Formula & Space group & Method & Result \\
\hline
Rb₂CaCdAs₂ & #115 & r2SCAN+rVV10 & distance between the nearest calcium and arsenic atoms 2.87 Å; distance between the nearest cadmium and arsenic atoms 2.87 Å; distance between the nearest rubidium and arsenic atoms 3.59 Å \\
Sn₃As₂P & #139 & r2SCAN & distance between the nearest tin and phosphorus atoms 2.77 Å; distance between the nearest tin and arsenic atoms 2.84 Å \\
Ba2Cd2O2SeS & P3m1 & r2SCAN+rVV10 & distance between the nearest cadmium and oxygen atoms 2.12 Å; distance between the nearest barium and oxygen atoms 2.55 Å; distance between the nearest cadmium and sulfur atoms 2.60 Å; distance between the nearest cadmium and selenium atoms 2.66 Å \\
Ag₂CuAl & #99 & r2SCAN & distance between the nearest copper and aluminum atoms 2.50 Å; distance between the nearest silver and copper atoms 2.70 Å; distance between the nearest silver and aluminum atoms 2.75 Å \\
CsKMn₂Br₆ & #15 & r2SCAN+U+rVV10 & distance between the nearest manganese and bromine atoms 2.46 Å; distance between the nearest potassium and bromine atoms 3.17 Å; distance between the nearest cesium and bromine atoms 3.62 Å \\
Bi3AuS5 & C2/m & r2SCAN+rVV10 & distance between the nearest gold and sulfur atoms 2.34 Å; distance between the nearest bismuth and sulfur atoms 2.58 Å \\
HfZrNi2Cu2Al2 & P-4m2 & r2SCAN & distance between the nearest copper and aluminum atoms 2.63 Å; distance between the nearest hafnium and copper atoms 2.63 Å; distance between the nearest hafnium and nickel atoms 2.64 Å; distance between the nearest nickel and aluminum atoms 2.64 Å; distance between the nearest zirconium and nickel atoms 2.66 Å \\
C₁₄H₁₀O₄S₂ & #15 & r2SCAN+rVV10 & distance between the nearest hydrogen and oxygen atoms 1.01 Å; distance between the nearest carbon and hydrogen atoms 1.08 Å; distance between the nearest carbon and oxygen atoms 1.24 Å; first-neighbor distance r(C–C) 1.39 Å; distance between the nearest carbon and sulfur atoms 1.78 Å \\
Th₄Sb₃N₄ & #38 & r2SCAN & distance between the nearest thorium and nitrogen atoms 2.33 Å; first-neighbor distance r(Sb–Sb) 2.81 Å \\
HgOsO₄ & #15 & r2SCAN+rVV10 & distance between the nearest osmium and oxygen atoms 1.71 Å; first-neighbor distance r(Hg–Hg) 2.71 Å \\
C₁₃H₁₂AlCl₃N₂ & #2 & r2SCAN+rVV10 & distance between the nearest nitrogen and hydrogen atoms 1.02 Å; distance between the nearest hydrogen and carbon atoms 1.08 Å; distance between the nearest nitrogen and carbon atoms 1.32 Å; first-neighbor distance r(C–C) 1.39 Å; distance between the nearest nitrogen and aluminum atoms 1.87 Å; distance between the nearest aluminum and chlorine atoms 2.13 Å \\
Zr₆TiBi₂ & #189 & r2SCAN & distance between the nearest zirconium and titanium atoms 2.72 Å; distance between the nearest zirconium and bismuth atoms 3.04 Å \\
Cs2HgSBr6 & I4/mmm & r2SCAN+rVV10 & distance between the nearest mercury and bromine atoms 2.49 Å; distance between the nearest sulfur and bromine atoms 2.49 Å; distance between the nearest cesium and bromine atoms 3.91 Å \\
TiPdSi & #62 & r2SCAN & distance between the nearest palladium and silicon atoms 2.41 Å; distance between the nearest titanium and silicon atoms 2.63 Å \\
BaSr₆Au₃ & #11 & r2SCAN & distance between the nearest strontium and gold atoms 3.11 Å; distance between the nearest barium and gold atoms 3.82 Å \\
Sr₃Ni₄Sn₄ & #71 & r2SCAN & distance between the nearest nickel and tin atoms 2.52 Å; distance between the nearest strontium and nickel atoms 3.29 Å \\